DFT results

## Rb2CaCd2O4 in C2/m, at 300 K
r²SCAN results
cubic forces at classical thermal displacements percent of harmonic: 24
four phonon percent of heat carrying phonons scattering: 8
tunnelling percent of conductivity: 7